formula & space group & case & theory & remark & result \\
\hline
a-HfO$_{2}$ (6.7 OH/nm²) & - & surface O atom (bonded to 3 Hf, and to Ti of the adsorbate; 2.7 Å below the adsorbate-free surface's top heavy atom) beside intact adsorbed Ti(OMe)4, adsorbate coverage of 0.84 per nm² & r²SCAN+rVV10 & one small patch, and a learned potential made the glass; a bond of the surface opens & minimum O–Hf bond length 2.13 angstrom; longest O–Hf bond length 2.16 angstrom; r(O_surf–Ti_ads) 2.04 angstrom \\
RuSi & Pm$\bar{3}$m & vacancy-mediated migration of In, at a Ru lattice site with a paired Ru vacancy, rich limits bounded by the pure elements or by spontaneously forming vacancies, no competing compounds included & optB86b-vdW on r²SCAN geometries & the same calculation in r2SCAN missed its lab check; may not be converged with the cell's size; diffusion in real samples may be far faster & activation energy for diffusion including vacancy formation in the ruthenium-rich limit 4.19 eV; activation energy for diffusion including vacancy formation in the silicon-rich limit 3.59 eV \\
diamond cubic Si & Fd$\bar{3}$m & Sb–Bi complex (Sb$_{Si}$–Bi$_{Si}$), total magnetic moment 0 μB for q = +2 and 1 μB for q = +1 & HSE06 & the pair isn't bound at some charges; such values missed their lab check & relaxation energy in charge state +2, from the equilibrium geometry of charge state +1 0.03 eV; Huang–Rhys factor in charge state +2, starting from the geometry of charge state +1 2.2; effective phonon energy ħΩ in charge state +2, along the +2/+1 configuration coordinate 15 meV; relaxation energy in charge state +1, from the equilibrium geometry of charge state +2 0.03 eV; Huang–Rhys factor in charge state +1, starting from the geometry of charge state +2 2.0; effective phonon energy ħΩ in charge state +1, along the +2/+1 configuration coordinate 13 meV \\
the aqueous cleavage of the In-P bond of In(OH)2(H2O)-PH2 (a cluster model of InP) by OH⁻ & - & 4 further explicit waters, etchant at 1 mol/L, an alternative to the lowest path found, hydrolysis & ωB97M-V/SMD//B3LYP-D4 & this method missed its lab check; the metal has fewer neighbors than in many solids, so may react far more easily than its film; the metal may hold too few waters; ωB97M-V's barriers on metals are below measured ones & activation free energy at 25 °C (largest rise from the reactants or any earlier minimum) 113.2 kJ mol⁻¹ \\
Bi/Pt(100) (single adatom) & - & - & GGA-PBEsol & the same calculation in r2SCAN+rVV10 missed its lab check on barriers & activation energy for adatom hopping along the easiest direction 1.070 eV \\
HfC & Fm-3m & Mn migration by the vacancy mechanism, on Hf's site, paired with a vacancy of Hf & optB86b-vdW on r²SCAN geometries & not checked against measurements & binding energy of the solute–vacancy pair (positive values mean binding) 1.08 eV \\
La solute at the Σ9(114)[1$\bar{1}$0] STGB in bcc Mo & - & solute coverage of one atom per 0.84 nm² & r²SCAN & not checked against measurements & E$_{seg}$^FS (substitutional site in bulk Mo → as-cleaved surface site, negative = bound) -5.07 eV \\
pre-reaction complex of the gas-phase protolysis Ga(CH$_{3}$)$_{2}$F + HF → Ga(CH$_{3}$)F$_{2}$ + CH$_{4}$ & - & spin-zero state & PW6B95-D3(BJ)//ωB97X-D3(BJ) & not checked against measurements & H$_{rel}$ (298 K, separated reactants as zero) -45.8 kJ mol⁻¹ \\
Zn2SnO4 (P4122) with H on 1.56% of the O sites (7.7×10²⁰ cm⁻³) & - & periodic array of neutral dopants, site beside 3 Zn and 1 Sn, at the undoped r2SCAN lattice, site symmetry 1, no spin-orbit coupling & r²SCAN & not checked against measurements & Fermi energy above the conduction band edge for jellium doping of the pure host to the same electron density 0.969 eV \\
amorphous In-Zn oxide (In:Zn = 2:1) & - & In atom (bonded to 5 O; 2.66 Å from the defect) at interstitial H (charge +1; as a hydroxyl; nearest metals Zn at 2.5 Å, In at 2.6 Å, In at 2.7 Å, In at 3.1 Å and Zn at 3.1 Å) & r²SCAN & not checked against measurements; a learned potential made the glass; includes a lasting rearrangement of the glass; without the cell's charged background, about 0.2 eV higher per unit of positive charge; with the core hole its sign may differ & initial-state contribution to the In 1s binding energy shift from the average over In atoms in the defect-free film -0.09 eV; In 1s binding energy shift in the initial-state approximation, relative to the same atom without the defect 0.03 eV \\
aqueous oxidation of the SiH(OH)-Si back bond at an edge site of an H-capped Si10 cluster modelling silicon (100), by H$_{2}$O$_{2}$ with NH$_{3}$ & - & extra explicit H2O: 3, etchant: 1 M and preassociated, oxidation: multistep & ωB97M-V/SMD//B3LYP-D4 & this method missed its lab check & ΔG(separated reactants → reactant complex) at 25 °C 15.9 kJ mol⁻¹; free energy of the Si–O bond-forming transition state TS1 relative to the isolated reactants at 25 °C 47.9 kJ mol⁻¹; ΔG(separated reactants → intermediate adduct) at 25 °C 33.1 kJ mol⁻¹; G$_{rel}$ of TS2 (Si–O formation + Si–Si scission + O–O scission + H transfer, 25 °C, zero at isolated reactants) 40.1 kJ mol⁻¹; free energy of the product complex with respect to the isolated reactants at 25 °C -482.6 kJ mol⁻¹ \\
(0001)-oriented α-Al$_{2}$O$_{3}$ with a hydroxylated surface (15.3 bridging OH sites/nm²) & - & band of the O-H stretch of weakly hydrogen-bonded OH bonded to two Al (3 modes per cell) at the reacting site after the step O-H* + HfBr4 → O-HfBr3* + HBr, cell covering 1.4 square nanometres & r²SCAN+rVV10 & not checked against measurements; the product may have lower forms & surface-normal component of the infrared intensity per cell 290 km/mol \\
Os & P6$_{3}$/mmc & self-supporting film (orientation (0001), thickness 1.08 nm), 5 layers of atoms, upper face decorated with ordered nitrogen adatoms at an areal density of 7.7 nm⁻² & PBEsol on rescaled r²SCAN geometries & not checked against measurements & energy of adsorption per nitrogen atom from 1/2 N$_{2}$, negative when bound, neglecting zero-point vibrations -0.96 eV \\
HfO$_{2}$ on SiO$_{2}$ (both amorphous) & - & O atom (bonded to 1 O at 1.45 Å and 2 Hf at 2.21 to 2.24 Å; 2.8 Å from the defect's centre; 3.0 Å into the amorphous HfO2 from the interface) at interstitial O (charge +2; 1.8 Å into the amorphous HfO2 from the interface) in a stack & r²SCAN ΔSCF on HSE06 geometries & atoms' shifts narrowly missed their lab check; one small model of the interface; includes a wider rearrangement of the stack; atoms move off their sites; a final state kept from drawing electrons into an empty level & O 1s core-level shift (CLS) referenced to the same atom in the defect-free cell 3.66 eV \\
elementary step SiH$_{2}$Cl$_{2}$* → SiHCl$_{2}$* + H* on NiSi(111) (Ni/Si termination) precovered with 1.9 cyclopentadienyl (Cp) per nm² & - & 1.54 nm² of surface per periodic cell & optB88-vdW//rev-vdW-DF2 & not checked against measurements; an adsorbed state may be short-lived & reaction energy with each species adsorbed separately -1.38 eV \\
gaseous Se(tBu)2 & - & name: bis(tert-butyl)selenium & binary-encounter-Bethe (BEB) theory on G0W0 levels//ωB97X-D3(BJ) & this method missed its lab check & maximum total electron-impact ionization cross section 28.7 Å² \\
the transition state of the gas-phase protolysis Mo(CH2CHCH2)4 + HCl → Mo(CH2CHCH2)3Cl + CH3CHCH2 & - & singlet path, step 2 of 2 & ωB97X-D3(BJ) & - & magnitude of the imaginary wavenumber 94 cm^-1; d(H–Cl) of the shorter extra bond linking the two reactants 2.21 angstrom; Mayer bond order of the shorter additional H-Cl bond between the two reactants 0.17; H–Cl bond length for the longer additional bond between the two reactants 2.28 angstrom; H-Cl Mayer bond index for the longer of the additional bonds between the reactant fragments 0.15; overall charge on the first reactant's atoms by Hirshfeld (stockholder) partitioning 0.54 e \\
a-In-Ga-O (cation ratio In:Ga = 1:5) & - & Ga atom (bonded to 5 O; 2.58 Å from the defect) at interstitial H (charge -1; as a hydroxyl; nearest metals Ga at 2.6 Å, Ga at 2.6 Å, Ga at 2.7 Å, Ga at 2.8 Å and Ga at 3.0 Å) & LAK on r²SCAN geometries & such values missed their lab check; a learned potential made the glass; metals trap two of the electrons, and in HSE06 such forms are almost never as stable as charge +1; includes a lasting rearrangement of the glass & ⁷¹Ga NMR quadrupolar coupling parameter C_Q 16.3 MHz \\
a-In-Ga-O (cation ratio In:Ga = 1:1) & - & In atom (bonded to 5 O; 3.64 Å from the defect) at an O vacancy (charge +2; the missing O was bonded to 3 In and 1 Ga; nearest metals In at 2.0 Å, In at 2.1 Å, Ga at 2.3 Å, In at 2.5 Å and Ga at 3.3 Å) & r²SCAN & such values missed their lab check, which had only other elements; a learned potential made the glass & C_Q (e²qQ/h) of ¹¹⁵In -173 MHz; η$_{Q}$ 0.33 \\
polar orthorhombic (Pca21) Hf0.5Zr0.5O2 with Al on 3.12% of the cation sites, Gd on 3.12% of the cation sites and compensating vacancies on 1.56% of the O sites & - & stress-free, one quasi-random Hf15Zr15AlGdO63 cell & GGA-PBEsol & not checked against measurements & Hill-averaged bulk modulus 200 GPa; shear modulus G (VRH) 97 GPa \\
paraguanajuatite (Bi$_{2}$Se$_{3}$) & - & Ir-for-Bi substitution & r²SCAN+rVV10 with HSE06 band edges & a charge may not be stable; this method missed its lab check & most positive stable charge state 1 e; lowest stable charge state 0.00 e \\
a single Mo adatom on Al(111) with Ru in a quarter of its top layer & - & - & r²SCAN+rVV10 & the adatom is metastable, as it's lower once it enters or rearranges the surface; the adatom is partly embedded, or the surface buckles under it; functionals disagree on its spin; the added element's arrangement is assumed & shortest adatom–Ru bond length at the global-minimum site 2.37 angstrom; height above the topmost atom of the clean surface at the most stable adsorption site 0.98 angstrom; absolute value of the Hirshfeld-projected spin moment on the adatom, most stable site 1.44 Bohr magnetons \\
amorphous InGaZnO4 with 6.9 OH per nm² & - & C atom (in C6H16N2Zr; bonded to 3 H and C; one of 2 alike) of the adsorbed product of the step O-H* + O-Zr(NEtMe)3* → (O)2Zr(NEtMe)2* + HNEtMe (earlier: Zr(NEtMe)4 binds at O-H and loses NEtMe as HNEtMe), coverage 0.86 per nm² & HSE06 ΔSCF on r²SCAN+rVV10 geometries & not checked against measurements; one small patch, and a learned potential made the glass; the surface is metastable, as it has a lower form; the product may have lower forms & C 1s chemical shift with respect to C bonded to 3 H and C in TEMAZ vapor -0.88 eV \\
N diffusion along the Σ = 9 (114)[1$\bar{1}$0] symmetric tilt boundary in body-centered cubic W & - & - & r²SCAN & this method missed its lab check & segregation energy relative to the most stable site in bulk W (negative = favourable) -2.62 eV \\